Simulation summary

## LuHBrI [P3m1]
rev-vdW-DF2 results
energy relative to the P-3m1 order with 10% unlike pairs: 0.125 meV/atom

## ZrNbCAs [P-3m1], P-3m1 chemical order, 15% hetero-pairs
DFT (LDA) results
remark: doubtful: it includes the strain energy of another functional's geometry
energy relative to the P-3m1 order with 10% unlike pairs: 30.90 meV/atom